First-principles data

We ran ωB97X-D3(BJ) on the gas-phase ligand exchange VCl4 + SiH(CH3)3 → VHCl3 + SiCl(CH3)3 and found that its molar activation entropy from infinitely separated reactants along the doublet reaction path at 1 bar and 298 K is -162.9 J/(mol K) and its zero-point energy of the doublet transition state relative to the separated reactants is 3.4 kJ mol⁻¹. We ran ωB97X-D3(BJ) on the gas-phase protolysis SiCl(CH3)2(OCH3) + CH3OH → SiCl(CH3)(OCH3)2 + CH4 and found that its entropy of the singlet transition state relative to the separated reactants at 298 K and 1 bar is -182.5 J/(mol K) and its zero-point energy of the singlet transition state relative to the separated reactants is -2.8 kJ mol⁻¹. When the gas-phase addition Mo((CH3)3CN)2Cl2 + SiH2Cl2 → Mo(SiH2ClNC(CH3)3)((CH3)3CN)Cl3 is calculated with ωB97X-D3(BJ), the entropy of the singlet transition state relative to the separated reactants at 298 K and 1 bar is -211.2 J/(mol K) and the zero-point energy of the singlet transition state relative to the separated reactants is 7.8 kJ mol⁻¹. When the gas-phase protonolysis Al(CH3CH(CH3)O)(CH3)Cl + HCl → Al(CH3CH(CH3)O)Cl2 + CH4 is calculated with ωB97X-D3(BJ), the entropy of the singlet transition state relative to the separated reactants at 298 K and 1 bar is -146.2 J/(mol K) and the zero-point energy of the singlet transition state relative to the separated reactants is 0.4 kJ mol⁻¹. When the gas-phase reaction of SiH(N(CH3)2)3 and Si2H6 yielding SiH2(N(CH3)2)2 and CH3N(CH3)SiH2SiH3 is calculated with ωB97X-D3(BJ), the entropy of the singlet transition state relative to the separated reactants at 298 K and 1 bar is -194.6 J/(mol K) and the zero-point energy of the singlet transition state relative to the separated reactants is 13.3 kJ mol⁻¹. We ran ωB97X-D3(BJ) on the gas-phase protolysis TaH3Cp2 + CH3C(O)OH → TaH2(CH3C(O)O)Cp2 + H2 and found that its entropy of the singlet transition state relative to the separated reactants at 298 K and 1 bar is -169.6 J/(mol K) and its zero-point energy of the singlet transition state relative to the separated reactants is -6.7 kJ mol⁻¹. When the gas-phase protolysis Ga(CH3)3 + HN(CH3)2 → Ga(N(CH3)2)(CH3)2 + CH4 is calculated with ωB97X-D3(BJ), the entropy of the singlet transition state relative to the separated reactants at 298 K and 1 bar is -173.9 J/(mol K) and the zero-point energy of the singlet transition state relative to the separated reactants is -6.6 kJ mol⁻¹. When the gas-phase proton-transfer reaction Ti(NH2)2I2 + NH3 → Ti(NH2)3I + HI is calculated with ωB97X-D3(BJ), the entropy of the singlet transition state relative to the separated reactants at 298 K and 1 bar is -151.8 J/(mol K) and the zero-point energy of the singlet transition state relative to the separated reactants is -7.7 kJ mol⁻¹. When the homogeneous gas reaction RuCl2(CO)3 + CH3 → RuCl(CO)3 + CH3Cl (abstraction route) is calculated with ωB97X-D3(BJ) (ωB97X-V for some structures), the molar activation entropy from infinitely separated reactants along the doublet reaction path at 1 bar and 298 K is -145.4 J/(mol K) and the zero-point energy of the doublet transition state relative to the separated reactants is 13.5 kJ mol⁻¹. We ran ωB97X-D3(BJ) on the gas-phase proton-transfer reaction WCl4F + HF → WCl3F2 + HCl and found that its molar activation entropy from infinitely separated reactants along the doublet reaction path at 1 bar and 298 K is -142.7 J/(mol K) and its zero-point energy of the doublet transition state relative to the separated reactants is -3.1 kJ mol⁻¹. We ran ωB97X-D3(BJ) on the gas-phase oxidative addition Rh(EtCp)(CO) + HF → RhH(EtCp)F(CO) and found that its entropy of the singlet transition state relative to the separated reactants at 298 K and 1 bar is -147.9 J/(mol K) and its zero-point energy of the singlet transition state relative to the separated reactants is 0.3 kJ mol⁻¹. When the gas-phase protolysis TaH2(CH3O)Cp2 + CH3OH → TaH(CH3O)2Cp2 + H2 is calculated with ωB97X-D3(BJ), the entropy of the singlet transition state relative to the separated reactants at 298 K and 1 bar is -159.9 J/(mol K) and the zero-point energy of the singlet transition state relative to the separated reactants is -9.9 kJ mol⁻¹. We ran ωB97X-D3(BJ) on the gas-phase proton-transfer reaction VCl4 + N2H4 → V(NH2NH)Cl3 + HCl and found that its molar activation entropy from infinitely separated reactants along the doublet reaction path at 1 bar and 298 K is -162.7 J/(mol K) and its zero-point energy of the doublet transition state relative to the separated reactants is -1.5 kJ mol⁻¹. When the gas-phase proton-transfer reaction Ta(CH3)3Cl2 + HBr → Ta(CH3)2BrCl2 + CH4 is calculated with ωB97X-D3(BJ), the entropy of the singlet transition state relative to the separated reactants at 298 K and 1 bar is -154.7 J/(mol K) and the zero-point energy of the singlet transition state relative to the separated reactants is 4.7 kJ mol⁻¹. When the homogeneous gas reaction ScBr3 + GeH3 → ScBr2 + GeH3Br (abstraction route) is calculated with ωB97X-D3(BJ), the molar activation entropy from infinitely separated reactants along the doublet reaction path at 1 bar and 298 K is -147.6 J/(mol K) and the zero-point energy of the doublet transition state relative to the separated reactants is 10.0 kJ mol⁻¹. We ran ωB97X-D3(BJ) on the gas-phase proton-transfer reaction SnH3Cl + H2 → SnH4 + HCl and found that its entropy of the singlet transition state relative to the separated reactants at 298 K and 1 bar is -102.9 J/(mol K) and its zero-point energy of the singlet transition state relative to the separated reactants is 7.4 kJ mol⁻¹. We ran ωB97X-D3(BJ) on the gas-phase addition MoOCl3 + HI → Mo(OH)Cl3I and found that its molar activation entropy from infinitely separated reactants along the doublet reaction path at 1 bar and 298 K is -159.5 J/(mol K) and its zero-point energy of the doublet transition state relative to the separated reactants is -0.7 kJ mol⁻¹. We ran ωB97X-D3(BJ) on the gas-phase proton-transfer reaction Ga(C2H5)3 + CH3SH → Ga(C2H5)2(CH3S) + C2H6 and found that its entropy of the singlet transition state relative to the separated reactants at 298 K and 1 bar is -178.7 J/(mol K) and its zero-point energy of the singlet transition state relative to the separated reactants is 2.0 kJ mol⁻¹. We ran ωB97X-D3(BJ) (ωB97X-V for some structures) on the insertion reaction RuOF4 + SiF2 → RuO(SiF3)F3 in the gas phase and found that its entropy of the singlet transition state relative to the separated reactants at 298 K and 1 bar is -153.4 J/(mol K) and its zero-point energy of the singlet transition state relative to the separated reactants is 1.9 kJ mol⁻¹. We ran ωB97X-D3(BJ) on the gas-phase silylation SiH2I2 + SiHCl3 → SiH2ISiCl3 + HI and found that its entropy of the singlet transition state relative to the separated reactants at 298 K and 1 bar is -163.9 J/(mol K) and its zero-point energy of the singlet transition state relative to the separated reactants is -5.0 kJ mol⁻¹. When the gas-phase oxidative addition Rh(EtCp) + H2O → RhH(EtCp)(OH) is calculated with ωB97X-D3(BJ), the ΔS‡(298 K, 1 bar) from separated reactants on the triplet surface is -145.9 J/(mol K) and the zero-point component of ΔH‡ for the S = 1 pathway vs. separated reactants is -4.8 kJ mol⁻¹. We ran ωB97X-D3(BJ) on the gas-phase reaction Ru(acac)2(CO) + cyclo[NHSiH2NHSiH2] → RuH(cyclo[NSiH2NHSiH2])(acac)2(CO) (second reactant: a molecular model of a silazane ring of two Si; surface modeled: silicon nitride; acac: acetylacetonate) (remark: a structure keeps a stray imaginary mode) and found that its entropy of the singlet transition state relative to the separated reactants at 298 K and 1 bar is -182.9 J/(mol K) and its zero-point energy of the singlet transition state relative to the separated reactants is -3.1 kJ mol⁻¹. We ran ωB97X-D3(BJ) on the gas-phase protolysis SiF4 + PH3 → PH2SiF3 + HF and found that its entropy of the singlet transition state relative to the separated reactants at 298 K and 1 bar is -133.7 J/(mol K) and its zero-point energy of the singlet transition state relative to the separated reactants is -1.0 kJ mol⁻¹. When the gas-phase protolysis RhCl3 + PH3 → Rh(PH2)Cl2 + HCl is calculated with ωB97X-D3(BJ) (remark: a ground state's spin is unsure), the ΔS‡(298 K, 1 bar) from separated reactants on the triplet surface is -142.6 J/(mol K) and the zero-point component of ΔH‡ for the S = 1 pathway vs. separated reactants is -1.0 kJ mol⁻¹.